Computed values

compound & symmetry & system & theory & remark & result \\
\hline
bare Cu(111) surface & - & reaction AlMe2(OiPr) → AlMe2* + OiPr* (AlMe2(OiPr) = isopropoxodimethylaluminium), 0.88 nm² cell, gas at 10 Pa & transition-state theory on rev-vdW-DF2//r2SCAN+rVV10 & this method missed its lab check on sticking probabilities; with estimated vibrations & log10 of the forward rate constant from the adsorbed state (s⁻¹) at 250 °C 4.6 \\
amorphous multicomponent oxide with In, Ga and Zn cations in a mole ratio of 1:4:1 & - & Ga atom (bonded to 4 O; to 5 O without the defect; 3.41 Å from the defect) at an O vacancy holding one H (charge +1; as H on metal; the missing O was bonded to 1 In and 2 Ga; nearest metals Ga at 1.7 Å, Ga at 1.9 Å, In at 2.2 Å, Ga at 3.4 Å and In at 3.4 Å) & HSE06 on r2SCAN geometries & such values missed their lab check; a learned potential made the glass & C_Q (e²qQ/h) of ⁷¹Ga 16.0 MHz \\
unsupported (001) nanosheet comprising 4 cationic layers of orthorhombic Pbcn-Hf0.5Zr0.5O2 & - & indexed on a 5.0 × 5.7 × 5.2 Å cell, Hf and Zr in alternate planes, bare & one-shot HSE06 on r2SCAN+rVV10 orbitals and geometries & not checked against measurements & surface energy γ (mean of both faces) 1.57 J/m²; relative energy ΔE referenced to monoclinic P21/c bulk 773.9 meV per cation; energy of the uncleaved crystal above the bulk monoclinic phase (space group P21/c) 82.6 meV per cation \\
WSi2 & #139 & interstitial Sn diffusion & r²SCAN & - & Sn magnetic moment in the lowest-energy configuration 0.0 μB; relaxation volume in the lowest-energy state 28.5 Å^3; d_min(Sn-Si) in the lowest-energy configuration 2.61 Å; d_min(Sn-W) in the lowest-energy configuration 2.67 Å \\
the gas-phase dissociation AlCl2(NH2)⁻ → AlCl2 + NH2⁻ & - & - & ωB97M-V//ωB97X-D3(BJ) & not checked against measurements & energy of dissociation at 0 K 4.47 eV \\
Sr-substituted rocksalt MgO (2 Sr_Mg per 16-f.u. cell) & - & one quasi-random cell, stress-free, space group Fmmm, pseudocubic axes a ≤ b ≤ c & r2SCAN+rVV10 & this method missed its lab check & soft-mode frequency along the a axis 149 1/cm; soft phonon frequency for polarization along b 149 1/cm; soft TO mode frequency for E ∥ c 136 1/cm; a-axis soft-mode contribution normalized to the a-axis ionic dielectric constant 0.24; relative weight of the soft mode in the phonon part of the permittivity (E ∥ b) 0.24; soft-mode fraction of the ionic dielectric constant along c 0.54 \\
second intermediate (Int2) for NH2O⁻ attack on SiF3-OSiH3 (a cluster representing SiO2) leading to Si–O bond rupture in water & - & 3 further explicit waters, etchant at 1 mol/L, associative path; at this point: adduct & ωB97M-V/SMD//B3LYP-D4 & - & WBI of the Si–O bond to the leaving group 0.61; q_IAO(central Si) 1.91 e; charge of the departing O atom in the intrinsic atomic orbital basis -1.03 e; Si–N Wiberg index for the newly created bond 0.38 \\
amorphous SiO2 with 4.1 OH per nm² & - & reaction O-H* + Ru(tmm)(CO)3 → O-Ru(CO)3(tmm·H)* (Ru(tmm)(CO)3 = tricarbonyl(trimethylenemethane)ruthenium) at a full inhibitor layer of benzotriazole (bound by benzotriazole + OH* → C6H4N3* + H2O; 2.1 per nm²), 1.45 nm² cell, gas at 10 Pa & transition-state theory on ωB97M-V//r2SCAN+rVV10 & not checked against measurements; one patch of a glass that a learned potential made; the slab has a lower form; with estimated vibrations & log10 of the forward rate constant from the adsorbed state (s⁻¹) at 250 °C -1.0 \\
O vacancy near the amorphous SiO2/amorphous InGaZnO4 interface (model 2) & - & 1.8 Å into the amorphous SiO2 from interface 1, total charge 0, reaction: Si-Si + H2O → Si-OH + H-Si & r²SCAN & one path at one site in one model; the bonds that change differ from those named; may include a change elsewhere in the stack; not checked against measurements & reaction energy ΔE_r (E_FS − E_IS) -2.27 eV \\
reaction hfac* + HI* → Hhfac* + I* on Rh(111) & - & Hhfac: hexafluoroacetylacetone (enol), hfac: hexafluoroacetylacetonate & optB88-vdW//rev-vdW-DF2 & not checked against measurements & energy change of the surface reaction, each species adsorbed on its own -1.87 eV \\
NH3 adsorbate on the clean (111) surface of nickel & - & coverage 1.20 per nm², intact & r2SCAN+rVV10 & - & surface deformation energy 0.10 eV; adsorbate contribution to the deformation energy 0.01 eV; interaction term of the adsorption energy, with adsorbate and surface in their deformed geometries -1.17 eV; E_ads,nl (nonlocal dispersion part of the adsorption energy) -0.17 eV; ΔZPVE upon adsorption 0.10 eV; highest-frequency harmonic mode of the adsorbate 3534 1/cm \\
gaseous HfCl2(NH3)⁻ & - & doublet, anion of: amminedichlorohafnium & ωB97X-D3(BJ) & - & ZPE 1.069 eV; harmonic wavenumber of the lowest-frequency vibration 45 1/cm; highest vibrational frequency in the harmonic approximation 3633 1/cm \\
gas-phase reaction [Ag(NH2)]2 → 2 Ag(NH2) & - & - & a collision-limit estimate on ωB97M(2)//PBE0-D3(BJ) & not checked against measurements & upper limit of log10 k∞ (k∞ in s⁻¹) at 200 °C -3.7; upper limit of log10 k∞ (k∞ in s⁻¹) at 300 °C 0.1; upper limit of log10 k∞ (k∞ in s⁻¹) at 400 °C 2.7 \\
Co(0001) surface with adsorbed single Co atoms & - & 0.85 nm² cell & RPBE//rev-vdW-DF2 & not checked against measurements & mean formation energy per adsorbate under Co-rich conditions (μ_Co of the bulk solid) at 1.2 nm⁻² 0.94 eV; mean formation energy per adsorbate under Co-rich conditions (μ_Co of the bulk solid) at 18.8 nm⁻² 0.02 eV \\
the reaction H2O* → OH* + H* on Al/Ir-terminated IrAl(110) & - & - & RPBE//rev-vdW-DF2 & not checked against measurements & energy change of the surface reaction, each species adsorbed on its own -0.34 eV \\
amorphous multicomponent oxide with In, Ga and Zn cations in a mole ratio of 1:2:1 & - & O atom (neighbours Ga at 1.86 Å (which has 5 O), Zn at 1.88 Å (4 O), In at 2.20 Å (5 O); 3.08 Å from the defect) at an O vacancy (charge 0; the missing O was bonded to 3 In; nearest metals In at 1.8 Å, In at 2.0 Å, In at 2.6 Å, Ga at 3.4 Å and Ga at 4.0 Å) & r²SCAN & not checked against measurements; a learned potential made the glass; includes a lasting rearrangement of the glass; with the core hole its sign may differ & initial-state O 1s core-level shift (CLS) from the mean O binding energy in the defect-free film -0.92 eV; initial-state O 1s core-level shift (CLS) from the same atom's binding energy in the pristine structure -0.63 eV \\